crystal & symmetry & system & theory & remark & result \\
\hline
AgGaSnO4 (silver gallium tin oxide) & No. 82 & on the lattice of AgScSnO4 & r2SCAN & - & lowest zone-center optical phonon frequency (negative if imaginary) 43.05 cm⁻¹; average high-frequency dielectric constant 3.692; directionally averaged long-wavelength refractive index 1.921 \\
intermetallic TaRuCoZn & No. 216 & - & RPA@r²SCAN & - & formation energy from the elements -0.29 eV atom⁻¹ \\
CaCd2As2 (calcium cadmium arsenide) & No. 139 & on the lattice of CaAg2As2 & r2SCAN & - & ⟨d_NN⟩ 2.755 Å; average of the 8 shortest interatomic distances from the Cd site 2.843 Å \\
Al3NPAs & P3m1 & +1% biaxial strain in the (11-20) plane & r2SCAN & without LO-TO splitting & highest-frequency Γ mode without LO–TO splitting 682 cm⁻¹ \\
intermetallic TiVW2 & No. 65 & - & HSEsol & - & mean density of states in a window of roughly ±0.2 eV centred on E_F 0.797 states/eV per atom; average v_F 4.487 10⁵ m/s \\
ordered MgS0.2Se0.8 & No. 160 & - & r2SCAN & without LO-TO splitting & highest-frequency Γ mode without LO–TO splitting 377 cm⁻¹ \\
Ti6PtAl & Pm-3 & - & AM05 & - & volume per atom 15.7 Å^3/atom \\
Li4CuNI2 & No. 71 & - & LDA & - & compression modulus 36 GPa \\
ordered Cd0.25Hg0.5Zn0.25Te0.75S0.25 & No. 6 & - & HSE06 & - & formation energy from the elements -0.41 eV atom⁻¹ \\
SnC (tin carbide) & No. 156 & +1.6% biaxial strain in the (0001) plane & MACE-MPA-0 (machine-learned potential) & - & volume per atom 16.5 Å^3/atom \\
intermetallic Hf2Pd3Ag & No. 99 & - & HSEsol & - & mean density of states in a window of roughly ±0.4 eV centred on E_F 0.305 states/eV per atom \\
SrAg2PbS4 & I-42m & - & PET-MAD-S 1.6 (machine-learned potential) & - & volume per atom 23.8 Å^3/atom \\